Calculations on Ti(CH3CH(CH3)O)4 adsorbed on Si-terminated C49-TiSi2(021) (axes a < c < b) with RPBE//rev-vdW-DF2 (remark: the same calculation in rev-vdW-DF2 missed its lab check) yield an adsorption energy (negative if bound) of 0.65 eV and a formation energy (against Ti(s), CH4(g), H2O(g) and H2(g)) of 7.41 eV. With r2SCAN+rVV10//rev-vdW-DF2, we obtain for SiCl₂I₂ on Si-terminated TiSi(210) (b < c < a setting) (remark: the same calculation in rev-vdW-DF2 missed its lab check; an adsorbate has partly split; some starts fell apart, so it may be short-lived) an adsorption energy (negative if bound) of -1.94 eV and a formation energy (against HCl(g), SiH4(g), HI(g) and H2(g)) of -4.92 eV.